DFT results

Crystal, System, Method, Remark, Quadrupole coupling C_Q of ⁶⁷Zn [MHz]
amorphous indium zinc oxide with an atomic In:Zn ratio of 1:2, "Zn atom (bonded to 4 O at 1.96 to 2.02 Å), pristine, quenched model 6", LAK on r2SCAN geometries, such values missed their lab check; a learned potential made the glass, 28.1